Computed values

1. CoBC (space group P-6m2): GGA-PBE mass per unit volume 5.819 g/cm³, nearest-neighbor distance averaged over all atoms 1.851 angstrom, a 2.734 angstrom, lattice parameter c 3.603 angstrom, mean bond length between the Co site and its 18 nearest neighbours 2.508 angstrom
2. monoclinic NbTi3Si4 (space group Pm): GGA-PBE mass per unit volume 4.811 g/cm³, nearest-neighbor distance averaged over all atoms 2.494 angstrom, a 5.027 angstrom, b lattice parameter 3.667 angstrom, lattice parameter c 6.531 angstrom, lattice angle β of the conventional cell 90.05 °
3. hexagonal ScAl2P2As (space group P-6m2): PBE+D3(BJ) mass per unit volume 2.694 g/cm³, nearest-neighbor distance averaged over all atoms 2.432 angstrom, a 4.190 angstrom, lattice parameter c 9.560 angstrom, mean bond length between the Al site and its 4 nearest neighbours 2.463 angstrom
4. tetragonal AlBiO4 (space group I-4): GGA-PBEsol mass per unit volume 4.257 g/cm³, nearest-neighbor distance averaged over all atoms 1.804 angstrom, a 5.528 angstrom, lattice parameter c 7.658 angstrom, minimum distance from Bi to any other atom 2.001 angstrom
5. hexagonal TaWMoN3 (space group P-6m2): GGA-PBEsol mass per unit volume 13.63 g/cm³, nearest-neighbor distance averaged over all atoms 2.175 angstrom, a 2.876 angstrom, lattice parameter c 17.10 angstrom, mean bond length between the N site and its 6 nearest neighbours 2.188 angstrom
6. zinc-blende ScN (space group F-43m): GGA-PBEsol mass per unit volume 3.454 g/cm³, nearest-neighbor distance averaged over all atoms 2.096 angstrom, a 4.840 angstrom, mean bond length between the Sc site and its 4 nearest neighbours 2.096 angstrom [experimental value: ScN (phase not stated): density 4.21 g/cm³ (theoretical density, cubic)]
7. spinel CdGa2O4 (space group Fd-3m), biaxial ε_∥ = +0.5%, (001) plane: GGA-PBEsol mass per unit volume 6.497 g/cm³, nearest-neighbor distance averaged over all atoms 2.030 angstrom, minimum first-shell coordination distance d_min of Ga 2.011 angstrom, longest Ga–neighbour distance in the first coordination sphere 2.021 angstrom, strain perpendicular to the (001) plane -0.607 % [experimental value: unstrained CdGa2O4 (spinel, Fd-3m): density 6.62 g/cm³ (X-ray density)]
8. trigonal SnSiC2 (space group P3m1), P3m1-ordered, unlike-pair fraction 38%: GGA-PBEsol mass per unit volume 5.431 g/cm³, nearest-neighbor distance averaged over all atoms 1.962 angstrom, a 3.319 angstrom, lattice parameter c 21.90 angstrom